When rhombohedral NiO$_{2}$Rh in R$\bar{3}$m is calculated with r²SCAN+U, the volume dependence of the magnetic moment, ∂ln m/∂ln V is 1.10 and the bulk modulus is 155 GPa.

We ran r²SCAN on tetragonal AlZn$_{2}$Zr$_{3}$ in P4/mmm and found that its imaginary part of the dielectric constant due to interband transitions at 0.5 eV is 62, its imaginary part of the dielectric constant due to interband transitions at 0.75 eV is 45, its imaginary part of the dielectric constant due to interband transitions at 1 eV is 29, its imaginary part of the dielectric constant due to interband transitions at 1.25 eV is 25, its imaginary part of the dielectric constant due to interband transitions at 1.5 eV is 24 and its imaginary part of the dielectric constant due to interband transitions at 2 eV is 19.

We ran r²SCAN+rVV10 on monoclinic Cl$_{8}$NpTl$_{2}$Y in P2/m and found that its net magnetic moment μ is 0.3 μB/atom.

When monoclinic CuKSSe$_{2}$Ti in P2$_{1}$/m is calculated with r²SCAN, the principal EFG component V$_{zz}$ at the S site is -2.25 ×10²¹ V/m², the EFG asymmetry parameter η at the S site is 0.24, the modulus of the sulfur nuclear quadrupole coupling e²Qq/h is 3.77 MHz and the highest nuclear quadrupole resonance frequency of sulfur is 1.90 MHz.

When RbNaYCl5 in C2/c is calculated with r²SCAN+rVV10, the m$_{e}$* (DOS) is 3.3 m0, the effective conduction band density of states (300 K) is 1.5e+20 cm⁻³, the energy distance from the lowest conduction band to the next is 0.14 eV, the m$_{h}$* is 6.5 m0, the hole density-of-states effective mass is 9.9 m0 and the effective DOS N$_{v}$ (T = 300 K) is 7.8e+20 cm⁻³.

We ran r²SCAN on tetragonal Ge$_{4}$MgRh in I4/mcm and found that its mean imaginary dielectric constant ε₂ due to interband transitions at wavelengths of 800 to 2500 nm is 37.

When trigonal Br$_{6}$CdInPu in P$\bar{3}$1c is calculated with r²SCAN+rVV10, the separation of the two highest valence bands in the VBM spin channel is 0.00 eV and the depth of the opposite-spin valence-band top below the VBM is 0.28 eV.

We ran r²SCAN on orthorhombic In$_{5}$LaRh$_{6}$ in Cmmm and found that its average Bader charge of La is 1.32 e, its average Bader charge of Rh is -0.71 e and its average Bader charge of In is 0.59 e.